At the DFT-HSE06 level, a (110)-oriented surface of Mg3 Mo1 N4 (C2/m, No. 12) (11.2 Å thick film) shows an ionization potential (IP) of 5.02 eV.
At the DFT-r2SCAN level, a 2D slab of F4 Zr1 shows an ionization potential (IP) of 10.39 eV.